DFT results

| Formula | Symmetry | Functional | Formation enthalpy [eV atom⁻¹] |
|---|---|---|---|
| β-BaV₂(P₂O₇)₂ | - | r2SCAN+U | -2.71 |
| Mg2HfIn3 | P4/mmm | r2SCAN | -0.14 |